DFT results

| Formula | Space group | System | Method | D(E) averaged from about 0.4 eV below to about 0.4 eV above EF [states/eV per atom] |
|---|---|---|---|---|
| tetragonal intermetallic Ta2Pd9Ga | No. 123 | neutral vacant Pd site (Va_Pd) (site 4 of 4), 24-atom supercell | DFT-r2SCAN | 0.588 |